First-principles data

| Formula | Space group | Method | Clamped-ion permittivity ε<sub>∞</sub> computed with the r2SCAN functional |
|---|---|---|---|
| tetragonal zircon bismuth vanadate | - | DFT-r2SCAN | 5.33 |
| SnAs2O7 | C2 | DFT-r2SCAN | 3.22 |